Simulation summary

HfO2 on Al2O3 (both amorphous), O atom (bonded to 1 H at 0.97 Å, 1 Al at 1.80 Å and 1 Hf at 2.15 Å; bonded to the added H; 0.5 Å into the amorphous HfO2 from the interface) at an O vacancy with added H (charge +3; 1.2 Å into the amorphous HfO2 from the interface) in a stack by HSE (remark: one small model of the interface; includes a wider rearrangement of the stack; atoms move off their sites; the passivant doesn't stay bonded at the defect) → net charge on O from ground-state IAO population analysis -0.78 e
HfO2/SiO2 on Si0.75Ge0.25(001) strained to Si, O atom (bonded to 1 Si at 1.60 Å and 1 Hf at 1.93 Å with an angle of 130°; 2.8 Å from the defect's centre; 2.4 Å into the amorphous SiO2 from the SiO2/HfO2 interface nearest the channel's lower face) at interstitial H (charge -1; 2.0 Å into the amorphous SiO2 from the Si0.75Ge0.25/SiO2 interface at the channel's lower face) in a stack by HSE (remark: one small model of the interface; the alloy is an ordered stand-in; atoms move off their sites) → net charge on O from ground-state IAO population analysis -0.81 e
Al2O3 on In3GaZn2O8 (both amorphous), O atom (bonded to 1 Al at 1.76 Å and 2 In at 2.06 to 2.09 Å; 2.9 Å from the defect's centre; 2.2 Å into the amorphous In3GaZn2O8 from the interface) at an O vacancy with added S (charge 0; 0.4 Å into the amorphous Al2O3 from the interface) in a stack by HSE (remark: one small model of the interface; includes a wider rearrangement of the stack) → net charge on O from ground-state IAO population analysis -0.86 e
(110) silicon with HfO2 over an interlayer of SiO2, O atom (bonded to 3 Hf at 2.02 to 2.33 Å; 2.3 Å from the defect's centre; 4.6 Å into the amorphous HfO2 from the SiO2/HfO2 interface nearest the channel's lower face) at an O vacancy (charge +1; spin moment 1 μB; 4.8 Å into the amorphous HfO2 from the SiO2/HfO2 interface nearest the channel's upper face) in a stack by HSE (remark: one small model of the interface) → net charge on O from ground-state IAO population analysis -0.79 e
SiO2/Si0.75Ge0.25(110) system with the in-plane lattice parameter fixed to that of Si, O atom (bonded to 2 Si at 1.61 to 1.65 Å with an angle of 138°; 3.3 Å from the defect's centre; 0.4 Å into the amorphous SiO2 from the interface) at a Si dangling bond (backed by three Si, a centre of the Pb family) (charge 0; spin moment 1 μB; 1.0 Å into the Si0.75Ge0.25 from the interface) in a stack by HSE (remark: one small model of the interface) → net charge on O from ground-state IAO population analysis -0.89 e
HfO2/Ge(001) stack, O atom (bonded to 3 Hf at 2.06 to 2.19 Å; 3.7 Å from the defect's centre; 1.9 Å into the amorphous HfO2 from the interface) at a Ge dangling bond (backed by three Ge) (charge 0; spin moment 1 μB; 0.4 Å into the Ge from the interface) in a stack by HSE (remark: one small model of the interface; includes a wider rearrangement of the stack) → net charge on O from ground-state IAO population analysis -0.81 e
orthorhombic Hf0.5Zr0.5O2(100) slab supported on non-crystalline SiO2, O atom (bonded to 2 Si at 1.70 to 1.75 Å, 1 Zr at 2.33 Å and 1 Hf at 2.59 Å; 2.3 Å from the defect's centre; 0.2 Å into the amorphous SiO2 from the interface) at an O vacancy (charge 0; 0.4 Å into the orthorhombic Hf0.5Zr0.5O2 from the interface) in a stack by HSE (remark: one small model of the interface; the alloy is an ordered stand-in) → net charge on O from ground-state IAO population analysis -0.86 e
4H-SiC(11-20) surface covered with nitrided SiO2, O atom (bonded to 1 H at 0.97 Å and 2 Si at 1.74 to 1.75 Å; bonded to the added H; 3.3 Å into the amorphous SiO2 from the interface) at interstitial H (charge +1; 3.1 Å into the amorphous SiO2 from the interface) in a stack by HSE (remark: one small model of the interface) → net charge on O from ground-state IAO population analysis -0.75 e
Al2O3 on SiO2 (both amorphous), O atom (bonded to 3 Al at 1.78 to 1.89 Å; 3.0 Å from the defect's centre; 3.1 Å into the amorphous Al2O3 from the interface) at an O vacancy with added 2 H (charge 0; 1.3 Å into the amorphous Al2O3 from the interface) in a stack by HSE (remark: one small model of the interface) → net charge on O from ground-state IAO population analysis -0.89 e
HfO2 on SiO2 (both amorphous), O atom (bonded to 1 Si at 1.66 Å and 2 Hf at 2.01 to 2.36 Å; 5.2 Å from the defect's centre; 1.1 Å into the amorphous HfO2 from the interface) at an O vacancy with added H (charge +3; 0.9 Å into the amorphous HfO2 from the interface) in a stack by HSE (remark: one small model of the interface; includes a wider rearrangement of the stack; atoms move off their sites; the passivant doesn't stay bonded at the defect) → net charge on O from ground-state IAO population analysis -0.82 e
ZrO2 on Al2O3 (both amorphous), O atom (bonded to 4 Zr at 2.08 to 2.40 Å; 2.6 Å from the defect's centre; 6.0 Å into the amorphous ZrO2 from the interface) at an O vacancy (charge +2; 5.7 Å into the amorphous ZrO2 from the interface) in a stack by HSE (remark: one small model of the interface; includes a wider rearrangement of the stack) → net charge on O from ground-state IAO population analysis -0.81 e